Simulation summary

| formula | symmetry | method | result |
|---|---|---|---|
| rhombohedral CoAuGe<sub>2</sub> | R-3m, no. 166 | r2SCAN | DOS(E<sub>F</sub>) 0.38 per eV per atom |
| rhombohedral ZnMnN | R3m, no. 160 | HSE06 | calculated energy band gap 0.00 eV |